HSE06 run on Cr1 Nb5 [Cmmm, orthorhombic] (remark: doubtful: it includes the strain energy of another functional's geometry) finished: formation energy = 0.23 eV/atom
PET-OMat-S (machine-learned potential) run on Ag1 Bi1 Zn1 [C2/m, monoclinic] finished: formation energy = 0.06 eV/atom
r2SCAN run on Cd1 Ga1 O1 Y2 [P4/mmm, tetragonal] finished: DOS near E_F (about ±0.2 eV) = 0.438 states/eV per atom
PBEsol run on CaLaFe4Ge4 [P4/mmm] (remark: without LO-TO splitting) finished: highest Γ-point phonon frequency = 312 cm⁻¹
MS0 run on Pd2 Si3 [P63/mmc, hexagonal] finished: formation energy = -0.21 eV/atom
LDA run on InGaZnO4 [R3m] finished: cell volume per atom = 11.5 A^3/atom
r2SCAN+D3(BJ) run on Bi1 S3 Sb3 [R-3m, rhombohedral] finished: theoretical VBM–CBM gap = 0.00 eV
r2SCAN run on Bi3 Cs1 Rb1 [Fmmm, orthorhombic] finished: formation energy = -0.41 eV/atom